{"formula": "Pd6Ga2P", "sg": "P-62m, hexagonal", "xc": "r²SCAN", "n(Pd 4d) per atom summed over filled states": 9.2, "occupied Pd 4d band center relative to the Fermi level [eV]": -3.08, "n(Ga 4s) per atom summed over filled states": 1.2, "occupied Ga 4s band center relative to the Fermi level [eV]": -6.98, "n(Ga 4p) per atom summed over filled states": 2.1, "occupied Ga 4p band center relative to the Fermi level [eV]": -3.52}